First-principles data

When MnFeZn4 (P4/mmm, No. 123) (+1.6% uniaxial strain along [100]) is calculated with DFT-LDA, the magnetic moment is 0.84 μB per atom.

When K3LaBr6 (C2/m) is calculated with GGA-PBEsol, the mean electronic relative permittivity is 2.808 and the long-wavelength refractive index (mean over directions) is 1.676.

When CaZrSiGeO7 (P1) is calculated with r2SCAN meta-GGA, the formation energy is -3.01 eV per atom.

We ran r2SCAN meta-GGA on ordered CdS0.5Se0.5 (I4_1/amd, No. 141) (+0.75% biaxial strain in the (001) plane) and found that its lowest optical phonon at the zone centre (negative if imaginary) is 47.42 cm⁻¹.

We ran r2SCAN+rVV10 on hexagonal boron nitride and found that its lowest optical phonon at the zone centre (negative if imaginary) is 52.97 cm⁻¹.

We ran GGA-PBEsol on Rb2ThBr2I4 (C2/m, No. 12) (on the lattice of Cs2ThBr2I4) and found that its calculated smallest direct gap is 3.228 eV.

We ran GGA-PBEsol on NaLiSe (P4/nmm, No. 129) (remark: doubtful) and found that its hole mass (harmonic mean over directions) is 0.565 m_e.

We ran MS2 on YScPtPd (F-43m, No. 216) and found that its density of states within about 0.2 eV of the Fermi level is 0.573 states/eV per atom and its mean Fermi velocity is 6.423 10⁵ m/s.

We ran HSE06 hybrid DFT on Na2LiSbS4 (P-42m, No. 111) (remark: doubtful) and found that its hole mass (harmonic mean over directions) is 3.742 m_e.

We ran MN15 on BaSr2MgTe4 (P2/m, No. 10) and found that its calculated band gap is 3.29 eV.

When ScInN2 (I41/amd) is calculated with GGA-PBEsol (remark: without LO-TO splitting), the highest zone-center phonon is 506 cm⁻¹.

We ran DFT-LDA on Na2PbBr4 (Cmmm, No. 65) (remark: doubtful: it includes the strain energy of another functional's geometry) and found that its formation energy is -1.50 eV per atom.